Simulation summary

compound  case  theory  mean V–O(hydroxo) distance [angstrom]  mean V–O(water) bond distance [angstrom]  mean number of H-bonds donated by the solute to the outer waters  mean H-bond count with outer waters (solute as acceptor)
aqueous species V(OH)(H$_2$O)$_5$²⁺  triplet state, octahedral geometry  B3LYP-D4/C-PCM with 12 explicit outer waters  1.862  2.078  10.3  3